The reaction Al* + 3 F* + SiH4(g) → Al vacancy + AlHF2(g) + SiH3F(g) at a top Al atom (originally bonded to 6 F) on alpha-AlF$_3$ (01$\bar{1}$2), 6-fold coordinated site (surface area of 1.92 nm² per cell) was studied in rev-vdW-DF2//r²SCAN+rVV10 (remark: r2SCAN+rVV10 missed its lab check on which materials etch), where its overall reaction energy per atom removed equals 5.23 eV.

Within r2SCAN, an O atom (bonded to 1 Ga and 2 Zn; 3.33 Å from the defect) at interstitial H (charge +1; as a hydroxyl; nearest metals Ga at 2.3 Å, Ga at 2.5 Å, Ga at 2.5 Å, Ga at 2.7 Å and Zn at 2.8 Å) in amorphous Ga-Zn-O with Ga:Zn = 2:1 (remark: not checked against measurements; a learned potential made the glass; includes a lasting rearrangement of the glass; without the cell's charged background, about 0.2 eV higher per unit of positive charge; with the core hole its sign may differ) is found to have an initial-state O 1s binding-energy shift (relative to its element's mean in the defect-free film) of 0.11 eV and an initial-state O 1s binding-energy shift (relative to the same atom without the defect) of 0.23 eV.

Within ωB97M-V/C-PCM//B3LYP-D4, Ge(SiH$_3$)$_3$-H + H$_2$O$_2$ + F⁻ in water, oxidation at the Ge-H bond (cluster model of SiGe) (3 extra explicit H2O, preassociated etchant at 1 mol/L, concerted oxidation) (remark: this method missed its lab check; the change with temperature is unreliable; B3LYP-D4 and ωB97M-V disagree, so the saddle may be misplaced; probably too high, as this functional overestimates saddles with a long O-O bond; ωB97M-V's barriers for Ge and SiGe are far above those from measured etch rates) is found to have a log10 of the Eyring rate per bond in s⁻¹ (80 °C, 1 mol/L of preassociated etchant) of -12.5.

PH$_3$ on the (0001) face of α-quartz SiO$_2$ with 9.7 F per nm² (intact molecule, surface coverage 0.70 nm^-2) was studied in HSE06-D3//r²SCAN+rVV10 (remark: not checked against measurements), where its adsorption energy (negative if bound) equals -0.22 eV.

Within ωB97M-V/SMD//B3LYP-D4, the aqueous oxidation of the Ge-Ge bond of Ge(OGeH3)3-GeH3 (a cluster model of germanium under its native oxide) by peracetic acid (reactants plus 3 explicit H2O, etchant conc. 1 M, multistep oxidative route) (remark: this method missed its lab check; B3LYP-D4 and ωB97M-V disagree, so the saddle may be misplaced; ωB97M-V's barriers for Ge and SiGe are far above those from measured etch rates) is found to have a Gibbs energy barrier at 25 °C (largest rise from the reactants or any minimum reached first) of 105.7 kJ/mol, a log10 of the Eyring rate per bond in s⁻¹ (25 °C, 1 mol/L of etchant) of -5.7 and a log10 of the second-order Eyring rate constant per bond in L mol⁻¹ s⁻¹ (25 °C, dilute limit) of -5.7.

As$_\text{O}$ in m-zirconia (O site, CN = 3 (Zr), d$_{avg}$ = 2.09 Å, M = 1 μB (q = +6), 0 μB (q = +5), metastable at q = +5) was studied in DD-r²SCAN (remark: it has rearranged away from the named sites; one charge is never the lowest (negative U); an unsure charge correction), where its mass-weighted displacement ΔQ between the charge states (+6/+5) equals 3.74 amu^½ Å and its largest displacement of an atom between the charge states (+6/+5) equals 0.38 Å.

Within r2SCAN, a nearest-neighbor Li$_\text{i}$–Cu$_\text{Ga}$ pair in gallium arsenide (charge -1, C3v symmetry, atom: the defect's Li, with 1 Cu, 3 Ga and 6 As as neighbours) is found to have an on-site force constant (stiffest axis, with all other atoms held) of 3.33 eV/Å², an on-site force constant (middle axis, with all other atoms held) of 2.56 eV/Å² and an on-site force constant (softest axis, with all other atoms held) of 2.55 eV/Å².

The reaction O-AlMe2* + O3 → O-AlMe(CH2-OOOH)* (oxidant's insertion; following O-H* + AlMe3 → O-AlMe2* + CH4; the grafted Al is bonded to one O and one OH of the surface) on hydroxylated α-Al$_2$O$_3$(0001) with 15.3 bridging OH/nm² (A = 1.37 nm² per surface cell) was studied in rev-vdW-DF2//r²SCAN+rVV10 (remark: not checked against measurements; a higher saddle may lie on the way; one determinant describes ozone poorly), where its transition-state energy (relative to the separated reactants) equals 0.23 eV.

Within HSE06, a nearest-neighbor Li$_\text{i}$–La$_\text{Hf}$ pair in baddeleyite-type hafnium oxide (ground-state configuration in each charge state) (remark: the supercell may bias an open shell's anisotropy; not checked against measurements) is found to have a change in formation energy at a hydrostatic volume change of -1.5% (charge +2, Fermi level at the valence band top) of 263 meV, a change in formation energy at a hydrostatic volume change of +1.5% (charge +2, Fermi level at the valence band top) of -324 meV, a change in formation energy at -2% biaxial strain in the (001) plane (charge +2, Fermi level at the valence band top) of 418 meV, a change in formation energy at +2% biaxial strain in the (001) plane (charge +2, Fermi level at the valence band top) of -534 meV, a change in formation energy at -1% strain under uniaxial stress along [100] (charge +2, Fermi level at the valence band top) of 8 meV and a change in formation energy at +1% strain under uniaxial stress along [100] (charge +2, Fermi level at the valence band top) of -24 meV.

The etch step (*Si)GeCl3 + Cl(g) → *Si• + GeCl4(g) (Cl• breaking the last Ge-Si back bond, from the Ge side; once the site has reacted with 2 Cl2) on Si0.5Ge0.5(100)-(2×1), with one Cl on each dimer atom (at a site where one Ge atom starts bonded to Cl at 2.17, Cl at 2.17, Cl at 2.17, Si at 2.52 Å, 1.22 nm² cell) was studied in transition-state theory on r²SCAN+rVV10 (remark: this method missed its lab check on barriers; includes the strain of a crowded layer; one random arrangement of the alloy; semilocal DFT tends to lower or remove radicals' barriers), where its log10 of the rate constant of crossing the barrier in s⁻¹ (from the adsorbed state, 25 °C) equals 5.8, its log10 of the rate constant of crossing the barrier in s⁻¹ (from the adsorbed state, 250 °C) equals 8.6 and its log10 of the rate constant of crossing the barrier in s⁻¹ (from the adsorbed state, 600 °C) equals 10.1.

Interstitial Cu in Mg3CdTe4 (space group P-43m) (an ordered alloy) was studied in r²SCAN+rVV10, where its Bader charge of the Cu atom (defect charge +1) equals 0.20 e and its Bader charge of the Cu atom (defect charge -1) equals -0.42 e.

The reaction Pd(CH3CN)* + 2 Cl* → Pd vacancy + PdCl2(CH3CN)(g) at a top Pd atom (originally bonded to 4 Cl) on α-PdCl2(110) (1.55 nm² cell) was studied in RPBE//r²SCAN+rVV10 (remark: not checked against measurements; a state may be metastable), where its desorption energy of the etch product equals 1.34 eV.

α-Ga2O3 (R-3c) with Sb on 1.56% of the Ga sites (6.5×10²⁰ cm⁻³) (periodic array of neutral dopants, at the undoped r2SCAN lattice, no spin-orbit coupling) was studied in LAK on r²SCAN geometries (remark: not checked against measurements), where its band velocity relative to the undoped band's (corrected for the array's band folding, conduction band, at the level that one electron per dopant would reach) equals 0.95, its spectral weight kept by the unfolded band (conduction band, at the level that one electron per dopant would reach) equals 91 %, its share of the band on Sb (conduction band, at the level that one electron per dopant would reach) equals 1.4 % and its share of the band on the replaced atom before doping (conduction band, at the level that one electron per dopant would reach) equals 0.9 %.

Within r²SCAN+rVV10//rev-vdW-DF2, Mo((CH3)3CN)2(N(CH3)2)2 adsorbed on Mo(321) precovered with 5.4 CO per nm² (in-plane cell area 1.67 nm²) (remark: the same calculation in rev-vdW-DF2 missed its lab check on clean surfaces) is found to have an adsorption energy (negative if bound) of -3.76 eV.

Within rev-vdW-DF2, the reaction Si2Cl6* → 2 SiCl3* on Si-terminated tetragonal MoSi2(112) precovered with 4.8 Br per nm² (1.24 nm² cell) (remark: this method missed its lab check on clean surfaces' barriers; the surface itself rearranges; the layer rearranges into a higher form than its reference, and a lower one may exist; the barrier may be too low, as DFT didn't follow the whole path; DFT didn't follow the whole path) is found to have an activation barrier from the adsorbed reactant of 2.22 eV and an energy of the transition state relative to the gas-phase reactant of 1.84 eV.

an Al vacancy near the interface of SiO2 on the polar faces of Al0.25Ga0.75N (3.9 Å into the Al0.25Ga0.75N from interface 2, the N face, (000-1), of Al0.25Ga0.75N against SiO2, at a site bonded to 4 N) was studied in HSE06 (remark: one site in one model; a metastable level; this method missed its lab check), where its transition level above valence band of Al0.25Ga0.75N (0/-1) equals 1.72 eV, its transition level below conduction band of Al0.25Ga0.75N (0/-1) equals 1.99 eV, its transition level above valence band of amorphous SiO2 (0/-1) equals 2.65 eV and its transition level below conduction band of amorphous SiO2 (0/-1) equals 4.82 eV.

Within r²SCAN-D4//ωB97X-D3(BJ), the gas-phase protolysis MoO2(acac)2 + HI → MoO2(acac)I + Hacac (Hacac: acetylacetone (enol), acac: acetylacetonate) (remark: the same calculation in ωB97M-V missed its lab check on activation energies) is found to have an activation enthalpy at 298 K (from separated reactants, singlet path) of 42.6 kJ/mol.

CH$_3$C(CH$_2$)N(ads) → CH$_2$C(CH$_2$)N(ads) + H(ads) on NiSi(010) (Ni/Si termination, b < a < c) was studied in harmonic transition-state theory on r²SCAN+rVV10//rev-vdW-DF2 (remark: the same calculation in rev-vdW-DF2 missed its lab check on barriers), where its log10 of the forward rate constant in s⁻¹ (200 °C) equals 6.7, its log10 of the forward rate constant in s⁻¹ (300 °C) equals 7.7, its log10 of the forward rate constant in s⁻¹ (400 °C) equals 8.4 and its log10 of the backward rate constant in s⁻¹ (300 °C, per site at unit coverages) equals 5.2.

AuSn (space group P6$_3$/mmc) (NiAs-type, uniaxial tension along [0001], other stress components relaxed) was studied in PBEsol, where its true tensile stress (at 1% tensile strain) equals 1.13 GPa, its true tensile stress (at 2.5% tensile strain) equals 2.54 GPa, its true tensile stress (at 5% tensile strain) equals 4.22 GPa, its true tensile stress (at 6.2% tensile strain) equals 4.60 GPa, its true tensile stress (at 7.5% tensile strain) equals 4.65 GPa and its true tensile stress (at 8.8% tensile strain) equals 4.48 GPa.

The removal of one surface atom as IrF(g) on Ir(111) surface with a quarter monolayer of fcc-hollow O ((2×2) ordered) after taking up 7.9 F per nm² (surface area of 1.02 nm² per cell) was studied in rev-vdW-DF2//r²SCAN+rVV10 (remark: not checked against measurements; a rebuilt layer, which a real surface needn't reach; an upper bound), where its removal energy (at the easiest site found, with any ligands taken from the surface) equals 7.25 eV.

Ti on Y's site in cubic Y2O3 (space group Ia-3) (on the Y site with 6 O neighbours at a mean 2.28 Å, net spin 0 μB at charge +1 and 1 μB at charge 0) was studied in DD-r²SCAN (remark: the host also self-traps holes; such values missed their lab check), where its vertical emission energy if radiative (hole capture at charge 0) equals 2.84 eV and its vertical photoionization energy (hole release from charge +1) equals 5.49 eV.

The reaction Al-O + HCl → Al-Cl + H-O of one molecule with one Al-O bond in HfAl$_2$O$_5$ (amorphous) (at one 1.8 Å bond picked for a low transition state and for a low product, with the attacked Al bonded to 4 O, and the leaving O to 3 Al at angles of 120° and 131° to the bond, in the product) was studied in r²SCAN+rVV10 (remark: a learned potential made the glass; other bonds change too; the molecule falls apart with no barrier), where its distance from the attacked Al to the leaving O equals 3.38 Å, its distance from the attacked Al to the molecule's Cl equals 2.34 Å, its distance from the molecule's Cl to the transferred H equals 3.57 Å and its distance from the leaving O to the transferred H equals 0.98 Å.

An O vacancy (charge +2; 0.3 Å into the amorphous SiO2 from the interface; nearest its centre are Si at 2.0 Å, Si at 2.7 Å and O at 2.7 Å) in a stack of SiO2 on 4H-SiC(1-100) was studied in PBEsol on HSE06 geometries (remark: atoms' shifts narrowly missed their lab check; one small model of the interface), where its initial-state Si 2p binding-energy shift caused by the defect (one atom 3.4 Å from the defect's centre, the higher in value of 2 sorts there) equals 1.08 eV, its initial-state Si 2p binding-energy shift caused by the defect (one atom 3.6 Å from the defect's centre, the lower in value of 2 sorts there) equals 1.06 eV and its initial-state Si 2p binding-energy shift caused by the defect (one atom 3.6 Å from the defect's centre, the higher in value of 2 sorts there) equals 1.18 eV.

A nearest-neighbor V$_\text{N}$–Zn$_\text{Al}$ pair in aluminum nitride (charge -1, spin 1/2, about Cs symmetry, nucleus: Al with 3 N at 1.88 to 1.91 Å, with the most spin) was studied in HSE06 (remark: the sign means little, as η is near 1), where its quadrupole coupling eQVzz/h of ²⁷Al equals 5.54 MHz and its field-gradient asymmetry η equals 0.90.

The recoil ejection of H from the surface of Si(100)-(2×1):NH$_2$,H (one NH$_2$ and one H per dimer, same-side NH$_2$ ordering along the row) (single recoil event of 3.684 eV, H knocked outward at 0° to the surface normal, starting 0.89 Å below the highest atom, 1 H-Si bond to the substrate, 1.18 nm² supercell at 0 K) was studied in r²SCAN molecular dynamics, where its greatest force pulling the H back equals 2.77 eV/Å, its rise of the H at the greatest force equals 0.53 Å, its angle of its flight from the normal (as the H comes clear) equals 25 degrees, its kinetic energy of its lateral motion (as the H comes clear) equals 0.04 eV, its kinetic energy of the slab (as the H comes clear) equals 0.03 eV and its largest displacement in the slab (as the H comes clear) equals 0.08 Å.

A Ga atom (bonded to 5 O at 1.85 to 2.20 Å; 3.3 Å from the defect's centre; 4.1 Å into the amorphous InGaZnO4 from the interface) at interstitial H (charge +1; 6.8 Å into the amorphous InGaZnO4 from the interface) in a stack of amorphous HfO2 on amorphous InGaZnO4 was studied in HSE06 ΔSCF (remark: atoms' shifts narrowly missed their lab check; one small model of the interface), where its core-level Ga 2p binding-energy shift (relative to the same atom without the defect) equals 0.50 eV.

Within r2SCAN, (Sr, W) co-doped monoclinic HfO$_2$ (P21/c) with 3.12% Sr and 3.12% W on the cation sites (fully relaxed Hf$_{30}$SrWO$_{64}$ supercell, one special quasi-random structure) is found to have a mean static permittivity (at fixed strain) of 18.6, a lowest principal static permittivity (at fixed strain) of 15.1, a middle principal static permittivity (at fixed strain) of 19.4 and a highest principal static permittivity (at fixed strain) of 21.2.

An O atom (bonded to 3 In and 1 Zn; 3.24 Å from the defect) at an O vacancy with one H 3.9 Å away (charge +1; as H on metal; the missing O was bonded to 1 In and 3 Zn; the metals nearest to the vacant site are Zn at 2.0 Å, Zn at 2.1 Å, Zn at 2.4 Å, In at 2.5 Å and In at 3.0 Å) in amorphous oxide with a metal composition of In:Ga:Zn = 3:1:1 was studied in HSE06 on r²SCAN geometries (remark: such values missed their lab check; a learned potential made the glass), where its quadrupole coupling C_Q of ¹⁷O equals -2.23 MHz.

Within TASK on r²SCAN+rVV10 geometries, the Mo/o-HfO$_2$/Mo stack in short circuit ((001)-oriented Pca2_1 film, (110)-oriented metal) (8 cation planes thick, bcc Mo strained to fit the film, abrupt single-domain model, polarization counted from cubic fluorite, with 1 O added for each outermost cation at its top interface) (remark: not checked against measurements) is found to have a difference between the polarities in the two interfaces' mean electron barrier (polarized up minus down) of -0.50 eV.

Within PBEsol, the band of the symmetric N-H stretch of weakly hydrogen-bonded NH2 bonded to Si (5 modes per cell) at the reacting site before the step N-MoF5* + N2H4 → N-MoF4(NHNH2)* + HF (earlier: MoF6 binds at N-H and loses F as HF; one surface proton had also moved) on β-Si3N4(0001) with 6.0 NH2 and 6.0 NH per nm² (1.5 nm² cell) is found to have a mean length of the stretching bonds of 1.023 Å.

Within HSE06, isolated zinc adatom on an unsupported 2H-MoS$_2$ monolayer (remark: such values missed their lab check) is found to have a transition level above valence band (+1/0) of 0.36 eV, a transition level below conduction band (+1/0) of 1.87 eV and a transition level relative to the vacuum level (+1/0) of -6.02 eV.

bulk crystalline Cr(C$_4$H$_6$)(CO)$_4$, C$_4$H$_6$ written in SMILES as C=CC=C (molecular crystal, space group P$\bar{1}$, Z = 2 in the primitive cell) was studied in r²SCAN-D4//rev-vdW-DF2 (remark: the same calculation in rev-vdW-DF2 missed its lab check on differences between like compounds), where its static sublimation energy (no vibrations) equals 84.2 kJ/mol, its sublimation enthalpy at 298 K equals 78.6 kJ/mol and its D4 dispersion part of the static sublimation energy equals 46.8 kJ/mol.